Simulation summary

At the PBEsol+U level, Li8GeO6 (space group P63cm) shows a calculated minimum direct band gap of 3.639 eV.
At the HSE level, a freestanding sheet of LiAlBr4 (lithium tetrabromoaluminate) (cell parameters taken from LiAlCl4) shows a calculated minimum direct band gap of 4.327 eV.